DFT results

Crystal, Space group, Case, measured, Theory, Result
Bi₂O₂Se, No. 15, "(001) surface plane, 5.7-Å-thick slab", "Bi2O2Se (I4/mmm): ionisation energy = 5.1 eV (n-type, valence band level)", HSE06, valence band maximum below the vacuum level 6.6 eV
TiV₅, -, "(110)-oriented film, slab thickness ca. 14 Å, Miller indices {211} referred to the underlying cubic lattice", -, LDA, D(E) averaged from about 0.2 eV below to about 0.2 eV above EF 1.496 states/eV per atom